Relaxed structures from a DFT study of the reaction Si2H6* → SiH3SiH2* + H* on Si-terminated TaSi2(10-12) precovered with 9.2 Cl per nm²

They can include metastable forms and reference structures, such as a clean host or a free molecule. Learned potentials proposed many of the starting structures, and made any amorphous part.

A slab (Cl14Si60Ta27), relaxed in rev-vdW-DF2 with the first 45 atoms held:
101
Lattice="14.3049 0 0 -4.6427 10.6756 0 0 0 27.5" pbc="T T F"
Si 10.787 1.638 6
Si 6.519 2.264 6.038
Si -0.298 5.197 6
Si 9.74 5.822 6.038
Si 2.923 8.755 6
Si -1.344 9.381 6.038
Si 13.721 0.529 6.488
Si 2.636 4.087 6.488
Si 5.857 7.646 6.488
Ta 8.317 0.564 6.88
Si 4.068 1.101 6.86
Ta 11.538 4.123 6.88
Si 7.289 4.66 6.86
Ta 0.454 7.681 6.88
Si 10.509 8.218 6.86
Ta 0.257 3.004 7.31
Ta 3.478 6.563 7.31
Ta 6.698 10.121 7.31
Ta 1.67 0.107 7.74
Ta 4.891 3.665 7.74
Ta 8.112 7.224 7.74
Si 9.069 3.049 7.759
Si -2.015 6.607 7.759
Si 1.205 10.166 7.759
Si 12.182 1.921 8.132
Si 1.098 5.48 8.132
Si 4.319 9.038 8.132
Si 6.761 2.045 8.581
Si 2.493 2.671 8.62
Si 9.981 5.604 8.581
Si 5.714 6.229 8.62
Si -1.103 9.162 8.581
Si 8.935 9.788 8.62
Si 9.695 0.936 9.069
Si -1.389 4.494 9.069
Si 1.831 8.053 9.069
Si 0.042 1.508 9.442
Si 3.263 5.067 9.442
Si 6.483 8.625 9.442
Ta 4.291 0.971 9.461
Ta 7.512 4.53 9.461
Ta 10.733 8.088 9.461
Ta 10.536 3.411 9.891
Ta -0.548 6.97 9.891
Ta 2.672 10.528 9.891
Ta 11.939 0.508 10.263
Si 5.053 3.437 10.298
Ta 0.848 4.074 10.282
Si 8.256 6.999 10.293
Ta 4.093 7.614 10.321
Si -2.813 10.585 10.317
Si 8.196 2.309 10.7
Si 11.356 5.874 10.679
Si 0.302 9.43 10.698
Si 2.678 2.458 11.128
Si 4.913 10.216 11.149
Si 5.908 5.987 11.244
Si 1.721 6.675 11.196
Si 9.141 9.598 11.226
Si 12.795 3.101 11.32
Si 5.737 1.318 11.712
Si 8.911 4.927 11.712
Si -2.202 8.484 11.7
Ta 6.754 8.529 11.928
Ta 3.5 4.897 11.984
Si -0.807 5.472 12.016
Ta 0.275 1.439 12.127
Si 10.446 1.939 12.189
Si 2.439 9.042 12.186
Ta 3.329 0.245 12.367
Ta 6.532 3.761 12.382
Ta 9.726 7.371 12.36
Si 12.123 0.265 12.832
Ta 0.022 8.007 12.848
Ta 8.002 0.84 12.915
Ta 11.149 4.459 12.892
Si 4.458 7.856 12.871
Si 1.223 5.374 13.129
Si -3.668 9.897 13.143
Si 4.2 2.644 13.163
Si 7.409 6.327 13.247
Si 8.802 3.207 13.455
Si -2.322 6.785 13.475
Si 1.916 3.088 13.696
Si 0.885 10.348 13.697
Si 5.354 9.938 13.773
Cl 4.178 6.141 14.164
Si -0.739 1.794 14.587
Cl 9.584 8.682 14.657
Cl 5.618 3.286 14.787
Cl -1.285 3.974 14.831
Cl 1.234 6.842 14.829
Cl 9.791 4.13 15.118
Cl -1.575 8.026 15.067
Cl 8.063 1.043 15.341
Cl 7.292 6.282 15.347
Cl 11.755 1.262 15.587
Cl 2.211 3.646 15.745
Cl 5.492 9.176 15.726
Cl 0.456 10.649 15.739
Cl 0.474 1.048 16.127
